Au₃La₃Sb₄ (#220), temperature: 900, carriers: holes, doping: 19 / r2SCAN / mobility of holes at 900 K by AMSET along the second-best axis: 15 cm²/(V s) / share of polar phonons in the pure crystal's scattering of holes at 900 K: 93 % / rate at which polar phonons scatter holes in the pure crystal at 900 K: 59.5 per ps / mobility with 10¹⁹ holes per cm³ at 900 K by AMSET: 13 cm²/(V s) / conductivity with 10¹⁹ holes per cm³ at 900 K by AMSET: 24 S/cm / peak power factor with holes at 900 K by AMSET along the best axis: 38.4 μW/(cm K²)